We ran r2SCAN+rVV10 on initially bare bixbyite In2O3(111), after replacing 5.1 O per nm² by S (1.78 nm² cell) (remark: from a provisional projection) and found that its mean S-In ICOHP (added S bonded to 3 In) is -4.23 eV and its mean S-In bond order ICOBI (added S bonded to 3 In) is 0.66.